Computed values

## orthorhombic Au2 Ca5 Rh2 in Cmce, orthorhombic
r2SCAN results
electrons per atom (filled shells, Rh 4d): 9.0
band centre from the Fermi level (filled shells, Rh 4d): -1.68 eV
electrons per atom (filled shells, Au 5d): 9.9
band centre from the Fermi level (filled shells, Au 5d): -4.75 eV

## monoclinic In1 Ir2 Sr8 in C2/m, monoclinic
r2SCAN results
formation energy: -0.20 eV/atom